P21/c monoclinic ZrO2 with cation-site Al (6.25%) and anion-site Cl (3.12%), zero pressure, one Zr30Al2O62Cl2 SQS by DFT-LDA (remark: not checked against measurements) => energy relative to the polar o-phase (Pca2_1) -35.0 meV per formula unit
MgO [No. 225], Na in an interstitial position (Na_{i}), defect charge +1, concentration 1e20 cm⁻³, carrier-phonon scattering not included by PBEsol (partly with r2SCAN force constants) + T-matrix and Boltzmann transport (remark: the same calculation in r2SCAN missed its lab check on dopants that give free carriers; the defect's scattering is probably a little low; may not be converged in the phonon mesh) => κ_lat at 300 K with boundary scattering (L = 20 nm) 14.6 W/(m K), κ_lat at 300 K with boundary scattering (L = 100 nm) 21.3 W/(m K), κ_lat at 300 K with boundary scattering (L = 1000 nm) 27.1 W/(m K)
non-crystalline In–Ga–Zn oxide with [In]:[Ga]:[Zn] = 1:4:1, O atom (bonded to 1 Ga and 2 Zn; 2.91 Å from the defect) at interstitial H (charge +1; as a hydroxyl; nearest metals Ga at 2.3 Å, Zn at 2.3 Å, Ga at 2.4 Å, Ga at 2.5 Å and In at 2.8 Å) by LAK on r2SCAN geometries (remark: such values missed their lab check; a learned potential made the glass; the sign means little, as η is near 1) => NQCC C_Q for ¹⁷O -4.53 MHz
gaseous SeHI, name: hydridoiodoselenium by binary-encounter-Bethe (BEB) theory on G0W0 levels//ωB97X-D3(BJ) (remark: not checked against measurements) => total electron-impact ionization cross section at 10 eV 0.267 Å², total electron-impact ionization cross section at 12 eV 1.27 Å², total electron-impact ionization cross section at 15 eV 3.25 Å², total electron-impact ionization cross section at 20 eV 5.93 Å², total electron-impact ionization cross section at 30 eV 8.96 Å², total electron-impact ionization cross section at 50 eV 10.5 Å²
Ta [No. 229], P solute substituting for Ta at the 71° mixed dislocation with Burgers vector 1/2⟨111⟩, b = 1/2⟨111⟩, line direction ⟨111⟩, slip plane (110), defect spacing of 8.5 Å along the line by DFT (PBEsol) => dNN(P) at the dislocation core 2.47 Å, Löwdin charge on P at the dislocation core -0.08 e, distance r from the core center, most stable site 1.4 Å, excess Voronoi cell volume at its preferred segregation site in the solute-free core -4.4 %
dicobalt hexacarbonyl tert-butylacetylene adsorbed on Si(100)-(2×1), with one NH2 and one H on each dimer, and every NH2 on the same side of the row, coverage 0.42 per nm², intact by ωB97M-V//r2SCAN+rVV10 (remark: not checked against measurements) => electronic adsorption energy ΔE_ads, exothermic negative -0.80 eV
lone Se atom on free-standing graphene missing two adjacent carbon atoms by RPBE-D3(0) on r2SCAN+rVV10 geometries (remark: r2SCAN+rVV10 missed the one such barrier measured; bonds of the sheet break open; partly strain, at r2SCAN+rVV10's lattice constant) => energy at the translocation transition state referenced to the gas-phase atom -3.45 eV
Cl loss from SiCl4* to give SiCl3* and Cl* on the Si-terminated (111) facet of NiSi2 already carrying 15.6 Si adatoms per nm², lateral cell area: 1.15 nm² by rev-vdW-DF2 (remark: this method missed its lab check on clean surfaces' barriers) => forward barrier Ea,fwd, referenced to the adsorbed reactant 0.55 eV, apparent activation barrier, referenced to the gas-phase reactant 0.19 eV, ΔETS relative to the clean surface (gas-phase reference for both) -0.02 eV
H-covered Ru(0001) (θ = 1 ML, fcc sites), N atom (in C11H24HfN3, which has no bond to the surface; bonded to 2 C and Hf; one of 2 alike) of reacted HfCp(NMe2)3 (turned into C11H24HfN3 (with H from the slab, with no bond to the surface)), surface coverage 0.99 nm⁻² by r2SCAN ΔSCF on r2SCAN+rVV10 geometries (remark: not checked against measurements; other products may be lower) => initial-state part of the N 1s shift (relative to N bonded to 2 C and Hf in gaseous HfCp(NMe2)3, a mean over 3 such atoms, after adding the adsorbate-free surface's work function) 2.76 eV
SiH3SiH2SiH2 adsorbed on Si-terminated NbSi2(10-12) precovered with 16.9 Nb per nm², lateral cell area: 1.53 nm² by rev-vdW-DF2 (remark: the surface itself rearranges; the layer rearranges into a lower form than its reference; an adsorbed state may be short-lived; the layer is metastable) => smallest bond length between Si of the adsorbate and Nb of the surface 2.58 Å, smallest bond length between H of the adsorbate and Nb of the surface 1.93 Å, d_max(Si-H) within the adsorbate 1.71 Å, longest Si-Si bond length in the adsorbate 2.38 Å
intermediate minimum along the reaction coordinate for Al–Sb scission by HF in the water-solvated AlSb model cluster AlCl2(H2O)-SbH2, 3 further explicit waters, etchant at 1 mol/L, a path on which the metal first binds the new group; at this point: with the bond whole and a new group other than water on the metal by B3LYP-D4/C-PCM => r(Al–Sb_leaving) 2.658 Å, new-bond length d(Al–F) 1.728 Å, angle of the new bond relative to the bond to the leaving group 110 °
an extra Mn atom in amorphous Al2O3, charge +1, Fermi level at mid-gap, mean over cells' lowest sites by HSE06 on r2SCAN geometries (remark: not checked against measurements; a learned potential made the glass; charge or spin leaves the guest in some cells; an electronic state is unsure) => solution energy referenced to the isolated Mn atom -1.70 eV